We ran r2SCAN+rVV10 on RuO4 adsorbed on a full inhibitor layer of 1,3-dimethylimidazol-2-ylidene (bound by IMe → C5H7N2* + ½ H2; 3.8 per nm²) on clean Ru(0001) (surface cell area 1.57 nm²) (remark: not checked against measurements; the adsorbed precursor is ionized, so this holds only at about one per cell) and found that its molecular adsorption energy (negative if bound) is -2.19 eV.